Calculated properties

[r²SCAN] tetragonal intermetallic Ca₂MoCu in P4/nmm: density = 3.97 g/cm³, energy above competing phases = 326 meV/atom, cohesive energy = 3.16 eV/atom, states at Fermi level = 0.59 per eV per atom
[r²SCAN+U] LaCu3AlTc3O12 in P21/m: magnetisation with spins free to turn = 0.10 T, net moment per magnetic atom with spins free to turn = 0.30 μB
[r²SCAN+U] cubic Na₂MoTcO₆ (sodium molybdenum technetium oxide) in Fm3̄m: volume = 11.5 Å³/atom
[r²SCAN+U] YCoMnO5 in P4/mmm: calculated band gap = 0.00 eV